Simulation summary

compound  symmetry  case  functional  magnetic moment per atom [μ_B/atom]
GaGd3O6  Cmc2_1, No. 36  -  PBE+U  2.10
OsTaLi2O6  R3, No. 146  -  LAK  0.30
SnFe6As  P-6m2, No. 187  -3% biaxial strain parallel to (0001)  SCAN  1.93
Co2Si  P6_3/mmc, No. 194  lattice fixed to that of Pd2Si  PBEsol  0.59